Computed values

With RPBE ΔSCF on r2SCAN+rVV10 geometries, we obtain for an N atom (bonded to 2 C and Hf; one of 2 alike) of intact adsorbed Hf(NMe2)4 on pristine NiAl (110) facet (coverage 1.08 per nm²) (remark: not checked against measurements; the hole is probably overscreened in this small cell) a core-level N 1s binding-energy shift (relative to N bonded to 2 C and Hf in gaseous Hf(NMe2)4, after adding the adsorbate-free surface's work function) of -0.14 eV.

With r2SCAN ΔSCF on r2SCAN+rVV10 geometries, we obtain for an N atom (bonded to H, C and N) of intact adsorbed 1,2,4-triazole on amorphous HfO2 with 6.7 OH per nm² (coverage 0.84 per nm²) (remark: not checked against measurements; one small patch, and a learned potential made the glass) a core-level N 1s binding-energy shift (relative to N bonded to H, C and N in gaseous triazole) of -1.22 eV, an initial-state part of the N 1s shift (relative to N bonded to H, C and N in gaseous triazole) of 0.28 eV and a final-state (screening) part of the N 1s shift (relative to N bonded to H, C and N in gaseous triazole) of -1.50 eV.

With r2SCAN ΔSCF, we obtain for Al on Si's site next to a vacancy of N in Si2N2O in Cmc21 (charge 0, atom: N with 2 Si at 1.69 to 1.70 Å and 1 Al at 1.78 Å, 1.8 Å from the defect) (remark: such values missed their lab check) a core-level N 1s binding-energy shift (relative to the perfect crystal) of -0.61 eV, an initial-state part of the N 1s shift (relative to the perfect crystal) of -0.50 eV and a final-state (screening) part of the N 1s shift (relative to the perfect crystal) of -0.11 eV.

Calculations on an N atom (in a molecule with no bond to the surface; bonded to C and N; accepting an H bond from O) of intact adsorbed 1,2,4-triazole on amorphous SiO₂ surface with OH at an areal density of 4.1 nm⁻² (coverage 0.69 per nm²) with HSE06 ΔSCF on r2SCAN+rVV10 geometries (remark: not checked against measurements; one small patch, and a learned potential made the glass; the surface is metastable, as it has a lower form) yield a core-level N 1s binding-energy shift (relative to N bonded to C and N in gaseous triazole) of 0.16 eV.

With r2SCAN ΔSCF on r2SCAN+rVV10 geometries, we obtain for an N atom (bonded to H and 2 Si, and to Al of the surface) of intact adsorbed SiMe3(NHSiMe3) on clean (0001) face of Al₂O₃ in the alpha phase (coverage 0.73 per nm²) (remark: not checked against measurements) a core-level N 1s binding-energy shift (relative to N bonded to H and 2 Si in gaseous SiMe3(NHSiMe3)) of 1.27 eV, an initial-state part of the N 1s shift (relative to N bonded to H and 2 Si in gaseous SiMe3(NHSiMe3)) of 2.27 eV and a final-state (screening) part of the N 1s shift (relative to N bonded to H and 2 Si in gaseous SiMe3(NHSiMe3)) of -1.00 eV.

With PBEsol ΔSCF on r2SCAN geometries, we obtain for a Mg substitutional on Ga neighboring a vacant N site in wurtzite gallium nitride in P6₃mc, no. 186 (charge +2, atom: N with 3 Ga at 1.90 to 1.94 Å and 1 Mg at 1.97 Å, 2.0 Å from the defect) (remark: such values missed their lab check) a core-level N 1s binding-energy shift (relative to the perfect crystal) of 0.13 eV.

With r2SCAN ΔSCF, we obtain for N on a lattice site neighboring Te on a lattice site in silicon-I (charge +1, atom: N with 3 Si at 1.83 to 1.84 Å, part of the defect) (remark: such values missed their lab check; one k-point can split like atoms by about 0.3 eV) a core-level N 1s binding-energy shift (relative to N on Si's site at charge -1) of 0.73 eV, an initial-state part of the N 1s shift (relative to N on Si's site at charge -1) of 0.63 eV and a final-state (screening) part of the N 1s shift (relative to N on Si's site at charge -1) of 0.10 eV.

Calculations on an N atom (bonded to 3 Si at 1.71 to 1.76 Å; 2.6 Å from the defect's centre; 0.1 Å into the amorphous Si3N4 from the interface) at an N dangling bond (backed by two Si) with O in place of the N (charge 0; 0.6 Å into the amorphous Si3N4 from the interface) in a stack of Si(001)–Si₃N₄ interface with PBEsol ΔSCF on HSE06 geometries (remark: atoms' shifts narrowly missed their lab check; one small model of the interface) yield a core-level N 1s binding-energy shift (relative to the mean line inside the amorphous Si3N4 without the defect) of -0.34 eV, an initial-state part of the N 1s shift (relative to the mean line inside the amorphous Si3N4 without the defect) of 0.04 eV and a final-state (screening) part of the N 1s shift (relative to the mean line inside the amorphous Si3N4 without the defect) of -0.38 eV.